Calculations on elemental silicon (P21/m) with LAK yield a theoretical lowest direct band-gap energy E_dir of 0.772 eV. In the lab, Si (phase not stated) shows a smallest direct gap of 3.4 eV (4.2 K, at the Γ point).
Calculations on Cu2HgSiSeTe3 (Cm) with SevenNet-l3i5 (machine-learned potential) yield a cell volume per atom of 27.4 A^3/atom.
With DFT (PBEsol), we obtain for potassium rubidium gallium fluoride (KRbGa2F6) (P1) a static dielectric constant κ of 6.5.
Calculations on Co4Ni intermetallic (I4/m) with DFT (PBEsol) yield a C13 of 193.3 GPa, a C33 of 329.1 GPa, a C44 of 169.8 GPa, a Γ-point frequency of the computational cell's topmost phonon branch of 264.1 1/cm, a maximum spin magnetic moment on a single atom of 1.654 μB and a Poisson's ratio (Voigt–Reuss–Hill average) of 0.291.
Calculations on barium copper silicide (BaCuSi) (P-6m2) with SG4 yield a product of resistivity and electron mean free path in the ab plane of 11.13 10⁻¹⁶ Ω m² and a c-axis resistivity scaling figure of merit (ρ0λ) of 93.12 10⁻¹⁶ Ω m².
With HSE06+D3(BJ), we obtain for magnesium zinc lead bromide (MgZnPb2Br8) (C2/m) (under uniaxial strain of -4.5% in the [010] direction) (remark: without LO-TO splitting) a maximum zone-center phonon frequency (no LO-TO splitting) of 253 1/cm.
With SCAN0, we obtain for MgPb2S2Se (Immm) a theoretical energy gap of 1.72 eV.
Calculations on B2Al2N3As (Cmm2) with HSE06 hybrid DFT (remark: without LO-TO splitting) yield a maximum zone-center phonon frequency (no LO-TO splitting) of 932 1/cm.
With r2SCAN meta-GGA, we obtain for scheelite-type calcium tungsten oxide (+2% [001] uniaxial strain, lateral dimensions fixed) a theoretical lowest direct band-gap energy E_dir of 4.621 eV.
With DFT (PBEsol), we obtain for Ti6HfAl intermetallic (P-6m2) ((0001) plane strained biaxially by -0.5%) a cell volume per atom of 17.1 A^3/atom.
Calculations on CoAl4 (R-3m) with DFT-LDA yield an average DOS within approximately ±0.2 eV of the Fermi level of 0.521 states/eV per atom, a spin polarization near the Fermi level of -9.89 % and a maximum spin magnetic moment on a single atom of 0.401 μB.
With DFT (PBEsol), we obtain for Pt5Sn (P-62m) a ΔHf of -0.20 eV per atom.